DFT results

SCAN run on aluminum phosphide (R-3m) finished: density of states within about 0.2 eV of the Fermi energy = 0.414 states/eV per atom, mean magnitude of the group velocity on the Fermi surface = 14.63 10⁵ m/s
revPBE run on Zr4Nb2C3N3 (P-3m1), P-3m1 order with 17% unlike pairs (remark: doubtful: it includes the strain energy of another functional's geometry) finished: energy difference ΔE with respect to the P-3m1 arrangement having 33% dissimilar-atom pairs = 8.074 meV/atom
DFT-PBEsol run on T1-phase NaNbO3 (Cmcm), -4.5% biaxial strain in the (001) plane finished: longest center-to-vertex distance in the Nb coordination polyhedron = 2.006 angstrom, strain perpendicular to the (001) plane = 2.252 %
DFT-PBE run on Mn3FeAs4 (Pm) finished: total magnetic moment per atom = 0.7 μB/atom
WC run on NbO2 (C2/m), -1.2% biaxial strain in the (100) plane finished: computed band-gap energy = 0.0 eV [measured: unstrained NbO2 (I41/a): band gap = 0.88 eV]
PBE+U run on Ba4Pb3CrO12 (P2/m) finished: largest local magnetic moment (spin contribution) = 2.170 Bohr magnetons
PBE0@PBE run on ordered Hf0.75Zr0.25Se2, isolated sheet finished: VBM depth below vacuum = 6.4 eV
DFT-r2SCAN run on Hf3ZrN4 (Cmmm), +1.5% uniaxial strain along [001] finished: computed band-gap energy = 0.0 eV
DFT-r2SCAN run on ordered Sc0.25Al0.75N (Pm-3m), pressurized to 4 GPa finished: computed smallest valence-to-conduction band gap at the same k-point = 2.556 eV
rev-vdW-DF2 run on ordered W0.25Mo0.75Se0.5Te1.5 (Pm), -1% isotropic strain within the (001) plane finished: longest center-to-vertex distance in the Se coordination polyhedron = 2.555 angstrom, strain perpendicular to the (001) plane = 0.532 %
DFT-PBEsol run on TiGe2TaO6 (Fm-3m) finished: volume = 12 Å³ per atom
DFT-PBE run on InRuSn4 (I4/mcm) finished: incompressibility = 65 GPa
optB88-vdW run on NbMoSe2Te2 (P-6m2) (remark: without LO-TO splitting) finished: maximum zone-center phonon frequency (no LO-TO splitting) = 273 cm⁻¹
DFT-HSE06 run on Li2MgPb (P63/mmc), +1.2% isotropic strain within the (10-10) plane finished: computed band-gap energy = 0.0 eV
LAK run on 2H-silicon carbide (P63mc), starting from the wurtzite structure finished: computed smallest valence-to-conduction band gap at the same k-point = 4.953 eV [measured: SiC (3C, F-43m): smallest direct gap = 6.0 eV (298 K)]
DFT-PBE run on GeSi3 (R3m), +1% biaxial strain in the (0001) plane finished: volume = 22 Å³ per atom
PET-MAD-S 1.6 (machine-learned potential) run on Sc3BN4 (Pm) finished: enthalpy of formation = -1.5 eV per atom
DFT-PBEsol run on HfSi5C3Ge3 (P3m1) finished: lattice constant a = 3.055 angstrom, c = 21.70 angstrom, calculated density = 5.424 g/cm3, avg. NN distance rNN = 2.180 angstrom
DFT-PBEsol run on ordered Mg0.75Cd0.25S (P-6m2), using the Mg3ZnS4 cell parameters finished: avg. NN distance rNN = 2.437 angstrom, average nearest-neighbor distance at the 5-coordinate Cd site = 2.551 angstrom
GFN1-xTB (tight binding) run on GeSi2 (Cm), pressurized to 2 GPa (remark: doubtful: the gap is so narrow that the bands may be inverted) finished: effective mass of electrons = 0.30 m₀
MACE-MPA-0 (machine-learned potential) run on Ru5GeSi2 (P2/m) (remark: without LO-TO splitting) finished: maximum zone-center phonon frequency (no LO-TO splitting) = 356 cm⁻¹
DFT (LDA) run on Sc3B5N8 (Pmm2), using the Al3B5N8 cell parameters finished: density of states within about 0.4 eV of the Fermi energy = 0.112 states/eV per atom
DFT-PBE run on YLaSi2O7 (C2), using the YLuSi2O7 cell parameters finished: effective mass of electrons = 0.62 m₀
DFT-PBE run on ordered Ge0.5Si0.5O2 (P63) finished: effective mass of electrons = 0.55 m₀